Simulation summary

A surface Hf atom (bonded to 6 O, and to Cl of the adsorbate; 3.1 Å below the adsorbate-free surface's top heavy atom) beside intact adsorbed SnCl4 on amorphous HfO$_2$ bearing 6.7 OH groups per square nanometer (coverage 0.84 per nm²) was studied in HSE06 ΔSCF on r2SCAN+rVV10 geometries (remark: its lab check passed, but had no case like this; one small patch, and a learned potential made the glass; less sure for a transition metal in a compound), where its ΔBE(Hf 4f7/2) vs. the substrate peak equals 0.60 eV.